Simulation summary

cubic AlP, boron at the phosphorus position (B_P); DD-RSH-CAM; B–Al nearest-neighbour bond length for charge +1 2.16 Å; displacement of B from the lattice site in charge state +1 0.52 Å